Calculated properties

clean Ru(0001), C atom (bonded to H and 2 C, and to 2 Ru of the surface; one of 3 alike) of intact adsorbed Mo(C6H6)2, at a coverage of 0.99/nm² / r2SCAN+rVV10 (remark: partly dissociated, with a bond stretched by over 18%; at best metastable, as a reacted form is lower) / bond length C-H 1.13 Å / bond length C-C 1.45 Å / shortest bond length C-Ru (to the surface) 2.18 Å / longest bond length C-Ru (to the surface) 2.44 Å / height above the adsorbate-free surface's top heavy atom 2.0 Å
clean C54-TiSi$_2$(001), C atom (bonded to H, 2 C and Co; one of 5 alike) of intact adsorbed CoCp(CO)2, at a coverage of 0.64/nm² / r2SCAN+rVV10 (remark: the thin slab distorts; the surface is metastable, as it has a lower form; at best metastable, as a reacted form is lower; a bond of the surface opens) / bond length C-H 1.08 Å / shortest bond length C-C 1.42 Å / longest bond length C-C 1.43 Å / bond length C-Co 2.09 Å / height above the adsorbate-free surface's top heavy atom 3.1 Å
clean Mo(110), C atom (bonded to 2 H, O and C) of intact adsorbed BuOH, at a coverage of 0.89/nm² / r2SCAN+rVV10 / bond length C-H 1.09 Å / bond length C-O 1.45 Å / bond length C-C 1.51 Å / height above the adsorbate-free surface's top heavy atom 3.4 Å
TiN(111), with a full layer of O in the places of the next N, and H on one O in three, C atom (bonded to 3 H and Al; one of 2 alike) of intact adsorbed AlMe2Cl, coverage 1.08 per nm² / r2SCAN+rVV10 (remark: an idealized termination) / bond length C-H 1.10 Å / bond length C-Al 1.97 Å / height above the adsorbate-free surface's top heavy atom 2.6 Å
clean RuAl(110) slab, C atom (in C4H4S; bonded to H, C and S, and to Al and Ru of the surface) of reacted thiophene (rearranged), at a coverage of 1.00/nm² / r2SCAN+rVV10 (remark: other products may be lower) / bond length C-H 1.10 Å / bond length C-C 1.44 Å / bond length C-S 2.01 Å / bond length C-Al (to the surface) 2.12 Å / bond length C-Ru (to the surface) 2.37 Å / height above the adsorbate-free surface's top heavy atom 1.8 Å
hydroxyl-terminated α-Al$_2$O$_3$(0001) at a bridging OH coverage of 15.3 nm⁻², C atom (in C3H8AlO2; bonded to 3 H and C; one of 2 alike) of the adsorbed product of the step O-AlMe(OiPr)* + H2O → O-Al(OH)(OiPr)* + CH4 (earlier: AlMe2(OiPr) monomer binds at O-H and loses Me as CH4), at a coverage of 0.73/nm² / r2SCAN+rVV10 (remark: the product may have lower forms) / bond length C-H 1.09 Å / bond length C-C 1.53 Å / height above the adsorbate-free surface's top heavy atom 3.3 Å
SiO$_2$ (amorphous, 4.1 surface OH per nm²), C atom (in a molecule with no bond to the surface; bonded to H and 2 C; one of 3 alike) of intact adsorbed pyridine, at a coverage of 0.69/nm² / r2SCAN+rVV10 (remark: one small patch, and a learned potential made the glass; the surface is metastable, as it has a lower form) / bond length C-H 1.08 Å / shortest bond length C-C 1.38 Å / longest bond length C-C 1.39 Å / height above the adsorbate-free surface's top heavy atom 0.3 Å
clean NiSi(010) surface (indexed in Pnma with b as the shortest axis), C atom (bonded to H, 2 C and Mg; one of 5 alike) of intact adsorbed MgCp2, at a coverage of 0.89/nm² / r2SCAN+rVV10 (remark: the thin slab distorts; the surface is metastable, as it has a lower form; partly dissociated, with a bond stretched by over 18%; at best metastable, as a reacted form is lower) / bond length C-H 1.08 Å / bond length C-C 1.42 Å / bond length C-Mg 2.36 Å / height above the adsorbate-free surface's top heavy atom 4.6 Å
β-Si$_3$N$_4$(0001) slab terminated by 6.0 NH$_2$ and 6.0 NH per square nanometer of surface, C atom (in C12H27HfO3; bonded to 3 H and C; one of 9 alike) of the adsorbed product of the step N-H* + Hf(OtBu)4 → N-Hf(OtBu)3* + tBuOH, at a coverage of 0.67/nm² / r2SCAN+rVV10 (remark: the product may have lower forms) / bond length C-H 1.09 Å / bond length C-C 1.53 Å / height above the adsorbate-free surface's top heavy atom 3.6 Å
Ir(111) slab with a p(2×2) array of O adatoms in threefold fcc positions (¼ monolayer), C atom (bonded to 3 H and Si; C-Si 1.86 Å; one of 3 alike) of intact adsorbed SiMe4, at a coverage of 0.98/nm² / r2SCAN+rVV10 / bond length C-H 1.09 Å / height above the adsorbate-free surface's top heavy atom 2.9 Å
clean β-Ga$_2$O$_3$(010) surface, C atom (in C5H7O2; bonded to H and 2 C) of reacted acetylacetone (enol) (split into C5H7O2 (on Ga) and H (on O)), at a coverage of 0.73/nm² / r2SCAN+rVV10 (remark: the surface is metastable, as it has a lower form; other products may be lower) / bond length C-H 1.08 Å / bond length C-C 1.39 Å / height above the adsorbate-free surface's top heavy atom 3.2 Å
amorphous HfO2 with 6.7 OH per nm², C atom (bonded to 2 H, C and S) of intact adsorbed EtSH, coverage 0.84 per nm² / r2SCAN+rVV10 (remark: one small patch, and a learned potential made the glass) / bond length C-H 1.09 Å / bond length C-C 1.52 Å / bond length C-S 1.83 Å / height above the adsorbate-free surface's top heavy atom -0.8 Å
Si(100)-(2×1), with one OH and one H on each dimer, and every OH on the same side of the row, C atom (in C3H7O; bonded to H, O and 2 C) of reacted acetone (turned into C3H7O (with H from the slab, on Si)), coverage 0.85 per nm² / r2SCAN+rVV10 (remark: other products may be lower) / bond length C-H 1.10 Å / bond length C-O 1.44 Å / shortest bond length C-C 1.51 Å / longest bond length C-C 1.52 Å / height above the adsorbate-free surface's top heavy atom 0.6 Å
clean Pt(111), C atom (in C10H9Ru; bonded to H, 2 C and Ru; one of 9 alike) of the adsorbed product of the step RuCp2 → C10H9Ru* + H* (RuCp2 dissociates at a C-H bond of a ring), at a coverage of 0.94/nm² / r2SCAN+rVV10 (remark: the program warned about the relaxation's electronic state; the product may have lower forms) / bond length C-H 1.08 Å / shortest bond length C-C 1.41 Å / longest bond length C-C 1.43 Å / bond length C-Ru 2.21 Å / height above the adsorbate-free surface's top heavy atom 4.2 Å
clean W(110), C atom (in C4H4; bonded to H and 2 C, and to W of the surface) of reacted thiophene (split into C4H4 (on W) and S (on W)), at a coverage of 0.88/nm² / r2SCAN+rVV10 (remark: other products may be lower) / bond length C-H 1.09 Å / bond length C-C 1.44 Å / bond length C-W (to the surface) 2.27 Å / height above the adsorbate-free surface's top heavy atom 2.3 Å
gaseous chlorodimethylindium (InMe2Cl), C atom (bonded to 3 H and In; one of 2 alike), free molecule / r2SCAN+rVV10 / bond length C-H 1.09 Å / bond length C-In 2.14 Å
clean NiAl(110) slab, C atom (bonded to 3 H and S) of intact adsorbed MeSH, at a coverage of 1.08/nm² / r2SCAN+rVV10 / bond length C-H 1.09 Å / bond length C-S 1.82 Å / height above the adsorbate-free surface's top heavy atom 3.2 Å
4H-SiC(0001) with a monolayer of OH (one on each top Si site), C atom (in C5H9N2, which has no bond to the surface; bonded to H, C and N; one of 2 alike) of reacted 1,3-dimethylimidazol-2-ylidene (turned into C5H9N2 (with H from the slab, with no bond to the surface)), at a coverage of 1.02/nm² / r2SCAN+rVV10 (remark: an idealized termination; other products may be lower) / bond length C-H 1.08 Å / bond length C-C 1.36 Å / bond length C-N 1.38 Å / height above the adsorbate-free surface's top heavy atom 4.0 Å
gaseous (1,5-cyclooctadiene)(ethylcyclopentadienyl)iridium (Ir(EtCp)(cod)), C atom (bonded to H, 2 C and Ir; C-C 1.43 Å, C-Ir 2.24 Å; one of 2 alike), free molecule / r2SCAN+rVV10 / bond length C-H 1.08 Å
clean Co(0001), C atom (in C4H4S; bonded to H and 2 C, and to Co of the surface; C-C 1.41 to 1.45 Å, C-surface Co 2.06 Å) of reacted thiophene (rearranged), at a coverage of 1.19/nm² / r2SCAN+rVV10 (remark: other products may be lower) / bond length C-H 1.09 Å / height above the adsorbate-free surface's top heavy atom 2.1 Å
zinc-blende ZnS(110), with one H2S for each top Zn, a third of them split into SH and H, C atom (in C3H9Si; bonded to 3 H and Si; one of 3 alike) of the adsorbed product of the step S-H* + SiMe3(NMe2) → S-SiMe3* + HNMe2, coverage 0.82 per nm² / r2SCAN+rVV10 (remark: the surface is metastable, as it has a lower form; the product may have lower forms) / bond length C-H 1.09 Å / bond length C-Si 1.86 Å / height above the adsorbate-free surface's top heavy atom 1.8 Å